First-principles data

At the r2SCAN+rVV10 level, As32 Cd8 Ge8 In15 Ru1 [I-4] shows a crystallographic density D_x of 5.62 g/cm^3, an E_compound − E_competing phases of 44 meV/atom, a cohesive energy of 3.14 eV/atom and a density of states at the Fermi energy of 0.12 per eV per atom. According to r²SCAN, the (101) surface of La3IrPt [C2/m] has a surface formation energy of 0.83 J m⁻².